Q: What does r2SCAN (our DFT code, on a learned potential's structure, mesh ang: 32) give for a Σ5(210) grain boundary in Cu with C in hole 1, in a 2-fold cell?
A: The average segregation energy per defect is -0.89 eV.

Q: What does r2SCAN (our DFT code, on a learned potential's structure, coarse mesh) give for a Σ11(332) grain boundary in Rh with C in hole 1?
A: The average segregation energy per defect is -0.17 eV.

Task: estimate the PET-MAD (a learned potential, grain ang: 18, relaxed ang: 12) result for a Σ17(334) GB in Mo with C occupying interstitial position 1.
Answer: average segregation energy per defect -1.51 eV and grain boundary excess volume 0.273 Å

Task: estimate the r²SCAN result for the S-doped Ru (21-30) GB (interstitial site 1).
Answer: average segregation energy per defect -2.77 eV, grain boundary energy (GBE) 0.42 J/m², grain boundary excess volume 0.578 Å and specific resistance 0.871 fΩ m²

Q: What does LDA (VASP, on a learned potential's structure, mesh ang: 32) give for a (10-11) grain boundary in Ru with C in hole 2?
A: The average segregation energy per defect is -0.74 eV and the grain boundary energy (GBE) is -0.27 J/m².

Q: What does HSE06 (our DFT code, on a learned potential's structure, coarse mesh) give for the Ru (21-30) GB + 2 O (interstitial, sites 1 and 2)?
A: The average segregation energy per defect is -2.02 eV and the grain boundary energy (GBE) is -0.1 J/m².

Task: estimate the LDA (VASP, on a learned potential's structure, mesh ang: 32) result for a Σ13(510) grain boundary in Mo with substitutional S at the loose site.
Answer: average segregation energy per defect -0.53 eV and grain boundary energy (GBE) 1.58 J/m²

Task: estimate the r2SCAN (VASP, on a learned potential's structure, cutoff ev: 450, mesh ang: 32, semicore: True) result for a Σ3(111) CSL boundary in Mo hosting oxygen in interstitial void no. 1.
Answer: average segregation energy per defect -2.48 eV

Q: What does r2SCAN (our DFT code, on a learned potential's structure, mesh ang: 24, spin orbit: True) give for the vacancy-containing W Σ9(114) GB (host atom missing from the site with large free volume)?
A: The average segregation energy per defect is -3.49 eV.

Task: estimate the r²SCAN result for a Σ13(320) grain boundary in Cu with S in hole 1.
Answer: average segregation energy per defect -1.12 eV and grain boundary excess volume 0.862 Å

Task: estimate the PET-MAD (a learned potential, grain ang: 16, relaxed ang: 12) result for the second structural variant of the Σ19(331) boundary in copper with oxygen segregated to interstitial position 1.
Answer: average segregation energy per defect -0.88 eV, grain boundary energy (GBE) 0.59 J/m² and grain boundary excess volume 0.398 Å

Q: What does r²SCAN give for a Σ17(530) grain boundary in Mo, second form, with its roomy atom taken out and its tight atom taken out?
A: The average segregation energy per defect is -3.16 eV, the grain boundary energy (GBE) is 2.07 J/m², the grain boundary excess volume is 0.222 Å and the specific resistance is 0.827 fΩ m².

Task: estimate the r2SCAN (VASP, on a learned potential's structure, cutoff ev: 450, mesh ang: 32) result for a Σ5 twist (100) grain boundary in Cu with S in hole 3 and C for its roomy atom and its tight atom taken out.
Answer: average segregation energy per defect -0.37 eV

Q: What does PET-OMATPES (a learned potential) give for the Si-doped Co Σ11(113) GB (tight substitutional site)?
A: The average segregation energy per defect is 0 eV, the grain boundary energy (GBE) is 0.59 J/m² and the grain boundary excess volume is 1.04 Å.

Q: What does r2SCAN (our DFT code, on a learned potential's structure, coarse mesh) give for the Cu Σ13(510) GB with interstitial C (site 1), substitutional O (expanded site) and one Cu vacancy (compressed site)?
A: The average segregation energy per defect is -0.86 eV.

Q: What does PET-MAD (a learned potential) give for a Σ3(112) GB in W with Si segregated to the large-volume substitutional site?
A: The average segregation energy per defect is -0.68 eV and the grain boundary excess volume is 1.11 Å.